NaAgCuF4 (Pc), +6.75% shear strain between [010] and [001] by PBE+D3 -> largest spin moment on one atom 0.696 μB